Computed values

Calculations on LaZnGa2 [Pnma, #62] with r²SCAN yield an avg. Bader vol. (La) of 23.5 Å3, an avg. Bader vol. (Zn) of 18.2 Å3 and an avg. Bader vol. (Ga) of 21.7 Å3.
With r²SCAN, we obtain for YMgNi2 [Amm2, #38] an avg. Bader vol. (Y) of 16.1 Å3, an avg. Bader vol. (Mg) of 7.2 Å3 and an avg. Bader vol. (Ni) of 23.9 Å3.
With r²SCAN+rVV10, we obtain for CuSc6Br10 [P-1, #2] an avg. Bader vol. (Cu) of 28.2 Å3, an avg. Bader vol. (Sc) of 11.6 Å3 and an avg. Bader vol. (Br) of 34.2 Å3.
With r²SCAN, we obtain for WTe3O12 [P2, #3] an avg. Bader vol. (W) of 8.9 Å3, an avg. Bader vol. (Te) of 8.7 Å3 and an avg. Bader vol. (O) of 14.8 Å3.
Calculations on Mn4FeCo10Ga5 [R-3m, #166] with r²SCAN yield an avg. Bader vol. (Mn) of 10.4 Å3, an avg. Bader vol. (Fe) of 10.6 Å3, an avg. Bader vol. (Co) of 12.0 Å3 and an avg. Bader vol. (Ga) of 11.7 Å3.
Calculations on La2IrPd3Ga4 [P-4m2, #115] with r²SCAN yield an avg. Bader vol. (La) of 21.6 Å3, an avg. Bader vol. (Ir) of 23.4 Å3, an avg. Bader vol. (Pd) of 21.6 Å3 and an avg. Bader vol. (Ga) of 15.5 Å3.
Calculations on CdAlNpO6 [P-31c] with r²SCAN yield an avg. Bader vol. (Cd) of 14.4 Å3, an avg. Bader vol. (Al) of 3.2 Å3, an avg. Bader vol. (Np) of 13.3 Å3 and an avg. Bader vol. (O) of 13.5 Å3.
Calculations on Ba2Cu5Si4 [C2/m, #12] with r²SCAN yield an avg. Bader vol. (Ba) of 27.3 Å3, an avg. Bader vol. (Cu) of 16.7 Å3 and an avg. Bader vol. (Si) of 19.5 Å3.
Calculations on AlSbSe3 [Cmc21] with r²SCAN+rVV10 yield an avg. Bader vol. (Al) of 6.6 Å3, an avg. Bader vol. (Sb) of 23.7 Å3 and an avg. Bader vol. (Se) of 35.9 Å3.
Calculations on Hf4In2CP [P-3m1, #164] with r²SCAN yield an avg. Bader vol. (Hf) of 15.1 Å3, an avg. Bader vol. (In) of 28.3 Å3, an avg. Bader vol. (C) of 15.1 Å3 and an avg. Bader vol. (P) of 20.2 Å3.
Calculations on Zr2MoRu [P4/mmm, #123] with r²SCAN yield an avg. Bader vol. (Zr) of 13.9 Å3, an avg. Bader vol. (Mo) of 21.8 Å3 and an avg. Bader vol. (Ru) of 22.0 Å3.
Calculations on CaCu2(P2O7)2 [P-1] with r²SCAN yield an avg. Bader vol. (Ca) of 12.6 Å3, an avg. Bader vol. (Cu) of 9.0 Å3, an avg. Bader vol. (P) of 2.8 Å3 and an avg. Bader vol. (O) of 15.4 Å3.
With r²SCAN+rVV10, we obtain for AgCu2GaTe4 [I-42m, #121] an avg. Bader vol. (Ag) of 23.8 Å3, an avg. Bader vol. (Cu) of 16.6 Å3, an avg. Bader vol. (Ga) of 18.2 Å3 and an avg. Bader vol. (Te) of 35.4 Å3.
Calculations on NaBa2Ni3O6 [C2/m] with r²SCAN+U yield an avg. Bader vol. (Na) of 7.6 Å3, an avg. Bader vol. (Ba) of 23.3 Å3, an avg. Bader vol. (Ni) of 11.1 Å3 and an avg. Bader vol. (O) of 13.3 Å3.
Calculations on NiRu2Ir3 [P21/m, #11] with r²SCAN yield an avg. Bader vol. (Ni) of 10.0 Å3, an avg. Bader vol. (Ru) of 12.8 Å3 and an avg. Bader vol. (Ir) of 15.0 Å3.
Calculations on Ca2Ni7AlP3 [I-4m2, #119] with r²SCAN yield an avg. Bader vol. (Ca) of 11.9 Å3, an avg. Bader vol. (Ni) of 13.6 Å3, an avg. Bader vol. (Al) of 6.0 Å3 and an avg. Bader vol. (P) of 17.6 Å3.